Computed values

Fe1 Mn1 Ni1 in P3m1, (11-20) slab, 3.6-Å-thick slab
functional: DFT (LDA)
remark: doubtful
average DOS within approximately ±0.2 eV of the Fermi level: 1.797 states/eV per atom

δ-tungsten mononitride in P-6m2, (11-20) slab, 7.1-Å-thick slab
functional: rev-vdW-DF2
average DOS within approximately ±0.2 eV of the Fermi level: 0.629 states/eV per atom

As1 Cl1 Cu1 Sc1 in R3m, 2D sheet, 2-layer-thick film
functional: DFT (LDA)
average DOS within approximately ±0.2 eV of the Fermi level: 0.900 states/eV per atom
largest on-site spin moment: 0.000 μ_B

Ti2SiGe in Pmn21, (100) surface, 7.3 Å film
functional: rSCAN
average DOS within approximately ±0.2 eV of the Fermi level: 0.611 states/eV per atom

tetragonal CrB in I41/amd, (110) surface, 5.1 Å film
functional: DFT-PBEsol
remark: doubtful
average DOS within approximately ±0.2 eV of the Fermi level: 0.758 states/eV per atom

Pt1 Zn1, thin (001)-oriented layer, slab thickness of about 7 Å
functional: DFT (r2SCAN)
remark: doubtful
average DOS within approximately ±0.2 eV of the Fermi level: 0.343 states/eV per atom

Cu1 Nb1 in P6_3/mmc
functional: DFT-PBEsol
remark: doubtful
average DOS within approximately ±0.2 eV of the Fermi level: 0.604 states/eV per atom
average Fermi velocity: 2.841 10⁵ m/s

Ta2Si in I4/mcm, (101) surface, 9.8 Å film
functional: DFT-PBE
average DOS within approximately ±0.2 eV of the Fermi level: 0.838 states/eV per atom

Br1 Co1 S1 in Pmmn, 2D sheet, 2-layer-thick film
functional: WC+SOC
remark: doubtful: differences from other cells or methods may come from unequal k-meshes, smearings or other settings
average DOS within approximately ±0.2 eV of the Fermi level: 0.313 states/eV per atom

diruthenium phosphide (Ru2P) in Fm-3m, (111) slab, 6.3-Å-thick slab
functional: DFT (LDA)
average DOS within approximately ±0.2 eV of the Fermi level: 1.463 states/eV per atom

Ag2 Ni5 in C2/m, (100) slab, 5.1-Å-thick slab
functional: DFT-PBE
average DOS within approximately ±0.2 eV of the Fermi level: 1.228 states/eV per atom
spin polarization near the Fermi level: -68.90 %
largest on-site spin moment: 0.705 μ_B

Ni2GeSi in Pmn21, (100) surface, 5.0 Å film
functional: DFT-PBEsol
average DOS within approximately ±0.2 eV of the Fermi level: 0.491 states/eV per atom

Co1 Mn1 in Pm-3m, (110) slab, 4.0-Å-thick slab
functional: DFT-PBE
average DOS within approximately ±0.2 eV of the Fermi level: 1.513 states/eV per atom
spin polarization near the Fermi level: 43.96 %
largest on-site spin moment: 2.920 μ_B

C54 titanium disilicide in Fddd, (100) slab, 4.8-Å-thick slab
functional: optB88-vdW
average DOS within approximately ±0.2 eV of the Fermi level: 0.643 states/eV per atom

ε-Hf3N2, (11-20) slab, 8.0-Å-thick slab
functional: rev-vdW-DF2
average DOS within approximately ±0.2 eV of the Fermi level: 0.601 states/eV per atom

HfZr2N3 in I4/mmm, (001) surface, 6.9 Å film
functional: DFT-PBE
average DOS within approximately ±0.2 eV of the Fermi level: 0.360 states/eV per atom